Simulation summary

- ZnIn2GeN4 (Pmn21, orthorhombic): r²SCAN enthalpy of formation -0.2 eV atom⁻¹
- CoNi2P (P42/n, tetragonal): r²SCAN+rVV10 V/N 11 A^3/atom
- CuMg4V2O10 (C2/m): HSE (remark: the magnetic order is undecided) max. atomic moment 0.72 Bohr magnetons, magnetisation μ0M 0.03 T, energy by which FM order is favored over the best competing order 8 meV per magnetic atom
- Cu2Ru2O5 (C2, monoclinic): r²SCAN density 7.13 g/cm³, decomposition energy (negative if stable) 68 meV atom⁻¹, crystal binding energy relative to isolated atoms 4.74 eV atom⁻¹, D(EF) 0.24 per eV per atom